Calculated properties

DFT-r2SCAN run on Mg solute at the Σ3 (112)[1-10] STGB in fcc Cu, most favorable segregation site, 1 solute per 0.63 nm² finished: distance from the Mg solute to the nearest Cu atom = 2.52 Å, Mg solute charge from Bader analysis = 1.59 e, magnesium solute atomic volume from Voronoi analysis = 13.5 Å³